diamond cubic Si, complex formed by substitutional Au and substitutional Al (Au_Si–Al_Si), overall spin moment 1 μB when the defect charge is +1, 2 μB when it is 0 | r2SCAN (remark: the spin is unsure; depends on the cell's size; this method missed its lab check) | transition level above valence band (+1/0) 0.06 eV | transition level below conduction band (+1/0) 0.71 eV
monoclinic WP₂, r²SCAN geometry, b < c < a setting | HSE06 | mean Fermi velocity 4.85 ×10⁵ m/s
reaction CNH2* → CNH* + H* on Si-terminated ZrSi2(021) (axes c < a < b) | rev-vdW-DF2 (remark: not checked against measurements) | reaction energy (each species adsorbed separately) -0.27 eV
bare Ru(0001), inhibitor layer of butylsilane (bound by SiH3(nBu) → SiC4H10* + H2), 1.57 nm² cell | r2SCAN+rVV10 (remark: this method missed its lab check on layers' densities and losses; some protons have moved) | reaction energy per added molecule (from 0 to 0.6 per nm²) -2.83 eV | reaction energy per added molecule (from 0.6 to 1.3 per nm²) -2.86 eV | reaction energy per added molecule (from 1.3 to 1.9 per nm²) -2.89 eV | reaction energy per added molecule (from 1.9 to 2.5 per nm²) -2.83 eV | reaction energy per added molecule (from 2.5 to 4.4 per nm²) -2.35 eV | reaction energy per added molecule (from 4.4 to 5.1 per nm²) -2.33 eV